Computed values

crystal  symmetry  system  functional  result
triclinic In5SnSb3Te  P1, triclinic  -  DFT (PBEsol)  formation energy per atom -0.08 eV atom⁻¹
Rh2Sn  Pnma  (110) surface, 6.7 Å film  r2SCAN meta-GGA  average nearest-neighbor distance 2.638 Å; geometric slab thickness excluding atomic radii 5.496 Å; minimum interatomic distance 2.583 Å
monoclinic Ru6ZnSi5  C2/m, monoclinic  neutral Si monovacancy (site 2 of 3), supercell of 24 atoms  HSE06 hybrid DFT  density of electronic states g(E) within roughly 0.4 eV on either side of the Fermi level 0.418 states/eV per atom
MgCd2ZnSe4  P3m1  (11-20) surface, 8.4 Å film  HISS  calculated bandgap 3.19 eV
hexagonal Sc2Ni12P7  P-6, hexagonal  neutral Sc monovacancy (18-fold site), supercell of 42 atoms  r2SCAN+rVV10  density of electronic states g(E) within roughly 0.4 eV on either side of the Fermi level 0.530 states/eV per atom
tetragonal HfZr4Ag  P4/mmm, tetragonal  neutral C in an interstitial position, supercell of 24 atoms  DFT (PBEsol)  density of electronic states g(E) within roughly 0.4 eV on either side of the Fermi level 0.975 states/eV per atom
tetragonal PbCd3Se4  I-42m, tetragonal  -  DD-r2SCANH  calculated bandgap 2.08 eV
Ga3Al2P2Sb3  R3m  -  r2SCAN+SOC  density of electronic states g(E) within roughly 0.2 eV on either side of the Fermi level 0.016 states/eV per atom
monoclinic Rb4Hg2O  C2/m, monoclinic  -  DFT (PBEsol)  formation energy per atom -0.51 eV atom⁻¹
AgAl  Fd-3m  -  r2SCAN meta-GGA  lattice parameter along the a axis 8.077 Å
SrCaBi6  P4/mmm  La substituting for Sr, 1 in 4  r2SCAN meta-GGA  lattice parameter along the a axis 4.976 Å; unit cell dimension c 10.14 Å; average distance from the dopant site to its 12 nearest neighbors 3.543 Å; ΔV_atom/V_atom -0.297 %
triclinic Pb5CdSe3Te3  P1, triclinic  neutral Te on the Pb site (next to 5 Se and 1 Te), supercell of 24 atoms  mTASK  calculated largest energy gap near the Fermi level 1.156 eV; calculated HOMO-LUMO gap 1.156 eV
Ta2WMn  -  (100) slab, thickness ≈ 9 Å, indexed as {110} in the underlying cubic cell, Fe substituted for the outermost Mn  HSE06 hybrid DFT  calculated bandgap 0.00 eV
M-type LuTaO4  -  substitutional Au impurity at the Ta site, site fraction 1/4  PET-OMat-S (machine-learned potential)  ΔE_sub 11.79 eV
orthorhombic Mg2Hf2SbAs  Cmcm, orthorhombic  -  r2SCAN meta-GGA  formation energy per atom -0.54 eV atom⁻¹
Mg3PdZn  -  (110) slab, ~9 Å thick, indexed on the ordered crystal's axes  DFT-LDA  electron work function 3.11 eV